Simulation summary

LDA gives AgNCO (space group Cm) (remark: doubtful: it includes the strain energy of another functional's geometry) an E_f of -0.28 eV per atom.